Calculated properties

Q: What does DFT-HSE06 give for the Pt-Ag-Au compound Pt2Ag3Au3 [Fmmm]?
A: The calculated electronic band gap is 0.0 eV.

Task: estimate the DFT-HSE06 result for K2Na2ThS4 [C2/m].
Answer: calculated electronic band gap 3.6 eV